| Crystal | Space group | System | Theory | Remark | Result |
|---|---|---|---|---|---|
| wurtzite AlN | P63mc | Y on Al's site next to interstitial N, charge +1, spin 1, about C1 symmetry, nucleus: N with 4 Al at 1.85 to 1.91 Å, 3.61 Å from the atom with the most spin | PBEsol on HSE06 geometries | - | a_iso(¹⁴N) 3.02 MHz; ¹⁴N anisotropic hyperfine constant b (A∥ = a + 2b) 1.07 MHz; ¹⁴N nuclear quadrupole coupling constant -0.39 MHz; ∫(ρ↑ − ρ↓) dV over the atom's Voronoi cell 0.043 electrons |
| wurtzite GaN | - | Cd on the Ga site next to Al on the Ga site, charge 0, spin 1/2, about Cs symmetry, nucleus: N with 3 Ga at 1.94 to 1.95 Å and 1 Cd at 2.26 Å, with the most spin | r²SCAN on HSE06 geometries | in a test radical the isotropic part was over 25% off the all-electron value | a_iso(¹⁴N) 25.9 MHz; ¹⁴N anisotropic hyperfine constant b (A∥ = a + 2b) 19.1 MHz |
| BN | F-43m | Ti on the B site, charge 0, spin 1/2, about D2d symmetry, nucleus: N with 4 B at 1.54 to 1.57 Å, 3.99 Å from the atom with the most spin, mean of 8 alike | HSE | - | a_iso(¹⁴N) 0.88 MHz; ¹⁴N anisotropic hyperfine constant b (A∥ = a + 2b) 0.14 MHz; ¹⁴N nuclear quadrupole coupling constant -0.43 MHz; η_EFG 0.08; ∫(ρ↑ − ρ↓) dV over the atom's Voronoi cell 0.001 electrons; atomic p spin population ρp (PAW sphere) 0.001 electrons |